First-principles data

Compound & Space group & System & Theory & Result \\
\hline
SnIn$_{3}$Rh$_{3}$ & #11 & (001) face, slab: large & r2SCAN & r²SCAN adsorption energy of H -0.36 eV; r²SCAN adsorption energy of S -0.84 eV; E$_{ads}$(H) − E$_{ads}$(S) (r2SCAN) 0.48 eV \\
WTe$_{2}$ & #160 & - & r2SCAN+D4 & bulk modulus B 37 GPa \\
SnMgK$_{2}$O$_{4}$ & #29 & - & HSE06 & volume per atom 17.1 Å^3/atom \\
Zr3AlGe2Si3 & Cmcm & (130) surface & r2SCAN & surface energy σ 1.68 J m⁻² \\
Sc4ZrN5 & P63/mmc & - & r2SCAN & volume per atom 11.5 Å^3/atom \\
VMoO$_{6}$H & #2 & - & HSE06 & calculated lowest direct bandgap 4.16 eV \\
Al$_{2}$ZnIrOs & #107 & (001) face & RPBE & RPBE-calculated adsorption energy E$_{ads}$ for CO -0.60 eV \\
PtSi$_{2}$ & #14 & (111) face, slab: large & the study of adsorption in BEEF-vdW (on RPBE's structures) & BEEF-vdW error estimate for E$_{ads}$(H) 0.06 eV; standard deviation σ$_{BEEF}$ of the binding energy of adsorbed CO 0.12 eV; BEEF-vdW ensemble spread of the difference between the H* and CO* binding energies 0.07 eV \\